DFT results

When VCrAl2 (space group Fm-3m) is calculated with r²SCAN, the shear elastic modulus is 63 GPa and the E-modulus is 161 GPa.

When ordered In0.75Ga0.25S (space group P21/m) is calculated with r²SCAN+rVV10, the highest AO figure of merit for longitudinal acoustic waves is 271.39 10⁻¹⁵ s³/kg, the maximum Brillouin figure of merit n⁷p²/(ρv) is 4042 10⁻⁹ m² s/kg, the pressure dependence of the mean index of refraction d⟨n⟩/dP is 78.12 10⁻³ per GPa and the stress-optical constant C_max is 27.53 per TPa.

When CuRh2O4 (space group Fd-3m) (temperature: 300) is calculated with Boltzmann equation in PET-OMat, on a structure that the potential relaxed and DFT didn't, the isotropic average of the lattice thermal conductivity κl at 300 K from MLP-based BTE calculations is 11.32 W/m-K, the lattice contribution to the thermal conductivity at 300 K, maximum over all directions (Boltzmann transport, machine-learnt potential) is 11.32 W/m-K, the lowest directional lattice thermal conductivity at 300 K from the Boltzmann transport equation with a machine-learning interatomic potential is 11.32 W/m-K, the max-to-min anisotropy ratio of the phonon thermal conductivity at 300 K from BTE calculations with a machine-learned force field is 1.00, the MLIP-BTE average κ_lat at 300 K with no isotope scattering is 11.42 W/m-K and the mean relative phonon linewidth at 300 K (BTE, machine-learning potential) is 0.92 %.

When MgGaSbSe (space group Pmm2) is calculated with r²SCAN+rVV10, the formation enthalpy is -0.8 eV/atom.